1. InGaZnO₄ in the amorphous state, O atom (bonded to 2 Ga and 1 Zn; 3.23 Å from the defect) at an O vacancy (charge 0; the missing O was bonded to 2 In, 1 Ga and 1 Zn; nearest metals In at 1.9 Å, Zn at 2.0 Å, Ga at 2.0 Å, In at 2.1 Å and Zn at 3.3 Å): DFT (r2SCAN) (remark: not checked against measurements; a learned potential made the glass; with the core hole its sign may differ) initial-state O 1s core-level binding energy shift relative to the O average in the defect-free film -0.38 eV, change in the atom's initial-state O 1s binding energy on introducing the defect -0.36 eV
2. amorphous indium gallium zinc oxide with an atomic ratio of In:Ga:Zn = 1:3:6, O atom (bonded to 1 Ga and 3 Zn; 3.80 Å from the defect) at interstitial H (charge +1; as a hydroxyl; nearest metals Zn at 2.4 Å, Zn at 2.5 Å, Zn at 2.6 Å, Zn at 2.8 Å and Zn at 2.9 Å): LAK on r²SCAN geometries (remark: such values missed their lab check; a learned potential made the glass; includes a lasting rearrangement of the glass; the sign means little, as η is near 1) oxygen-17 quadrupolar coupling C_Q 1.92 MHz
3. decomposition of surface-bound SiCl₂ to surface-bound SiCl and chlorine adatom on W(110): optB88-vdW//rev-vdW-DF2 (remark: not checked against measurements) energy of reaction with all species adsorbed separately -1.26 eV
4. gaseous SbCl3(OH2)⁺, doublet, cation of: aquatrichloroantimony: ωB97X-D3(BJ) largest ∠Cl–Sb–O 159 °